BEEF-vdW run on Cu2TiSeTe2 [Cmc21] (remark: doubtful: so small a gap may close between the k-points) finished: computed bandgap = 0.1 eV
PBEsol+D3 run on rhombohedral InGa3Al2N6 [R3], -3% biaxial strain in (11-20), no Poisson relaxation finished: computed bandgap = 2.4 eV